Simulation summary

According to rev-vdW-DF2, a neutral Cd-on-Ag antisite in MgAg2Cd (Fm-3m) (32-atom cell, from the pure elements) (remark: doubtful: it includes the strain energy of another functional's geometry) has a defect formation energy of 0.26 eV. At the MACE-MPA-0 (machine-learned potential) level, a neutral Sn-on-Ge antisite defect (site 2 of 5) in SnGe5 (P3m1) (germanium-rich, 24 atoms/cell) shows a defect formation energy of -0.01 eV. According to GGA-PBE, a neutral Co-on-Ni antisite in CoNiSi4 (P4/mmm) (24-atom cell, from the pure elements) (remark: doubtful: it includes the strain energy of another functional's geometry) has a defect formation energy of -0.24 eV. According to r2SCAN meta-GGA, a neutral Sb-on-Ti antisite defect in TiSb2 (I4/mcm) (antimony-rich, 24 atoms/cell) has a defect formation energy of 1.97 eV.